DFT-r2SCAN gives cubic CsGeI3 a minimum pair distance r_min around Cs sites of 4.215 Å.